Crystal; Symmetry; Theory; Result
BaZn(SeO3)2; P21/c; r2SCAN; "avg. Bader vol. (Ba) 24.7 Å3; avg. Bader vol. (Zn) 10.4 Å3; avg. Bader vol. (Se) 17.0 Å3; avg. Bader vol. (O) 15.8 Å3"
Rb5ThO5; C2/m, no. 12; r2SCAN; "avg. Bader vol. (Rb) 26.4 Å3; avg. Bader vol. (Th) 19.3 Å3; avg. Bader vol. (O) 18.3 Å3"
C14H21BrO3; P21, no. 4; r²SCAN+rVV10; "avg. Bader vol. (C) 7.3 Å3; avg. Bader vol. (H) 6.1 Å3; avg. Bader vol. (O) 13.5 Å3; avg. Bader vol. (Br) 33.6 Å3"
Na4LiNp3N8; R-3m, no. 166; r2SCAN; "avg. Bader vol. (Na) 8.9 Å3; avg. Bader vol. (Li) 3.7 Å3; avg. Bader vol. (Np) 15.3 Å3; avg. Bader vol. (N) 17.0 Å3"